{"formula": "SrAuAs", "sg": "P6_3/mmc", "case": "(10-13) surface plane", "xc": "r²SCAN", "workfunction [eV]": 2.80}
{"formula": "YNb2Al4", "sg": "I4/mmm", "case": "(103) surface", "xc": "r²SCAN", "workfunction [eV]": 3.71}
{"formula": "η-manganese(II) nitride", "case": "(112) surface plane", "xc": "r²SCAN", "workfunction [eV]": 3.85}
{"formula": "Fe6CoPt2", "sg": "I4/mmm", "case": "(109) surface", "xc": "r²SCAN", "workfunction [eV]": 4.79}
{"formula": "Ti4SiN3", "sg": "P63/mmc", "case": "(10-10) surface", "xc": "r²SCAN", "workfunction [eV]": 3.22}
{"formula": "Ni6Ga3GeAs2", "sg": "Pmn2_1", "case": "(100) surface plane, NM calculation", "xc": "r²SCAN", "workfunction [eV]": 4.73}
{"formula": "MoCr2Mn2", "sg": "I4/mmm", "case": "(101) surface plane", "xc": "r2SCAN+rVV10", "workfunction [eV]": 4.01}
{"formula": "NbIrCu", "sg": "Pnma", "case": "(001) surface plane", "xc": "r²SCAN", "workfunction [eV]": 4.76}
{"formula": "Mn2CoAl", "sg": "P42/mnm", "case": "(210) surface", "xc": "r²SCAN", "workfunction [eV]": 3.98}
{"formula": "Hf3O", "sg": "R-3c", "case": "(10-10) surface plane", "xc": "PBEsol", "workfunction [eV]": 3.25}
{"formula": "ScZrFe4", "sg": "F-43m", "case": "(100) surface plane", "xc": "r²SCAN", "workfunction [eV]": 3.52}
{"formula": "divanadium phosphide", "sg": "Pnma", "case": "(001) surface plane", "xc": "r²SCAN", "workfunction [eV]": 4.48}